Simulation summary

r²SCAN predicts that glassy In0.52Zn0.25Zr0.13Sn0.1O1.49 (remark: a learned potential made the glass) has a static relative permittivity εr of 16.8.